First-principles data

[LDA] WZ AlAs, -3% biaxial strain parallel to (0001): ΔE vs. the undeformed cell = 22.53 meV atom⁻¹, average in-plane stress (σxx + σyy)/2 (tensile > 0) = -5.481 GPa
[PET-OMAD-S (machine-learned potential)] GaAl2As2P [Cm], ε_[100] = +2.4%, uniaxial: ΔE vs. the undeformed cell = 4.594 meV atom⁻¹, uniaxial stress σ (positive in tension) = 2.795 GPa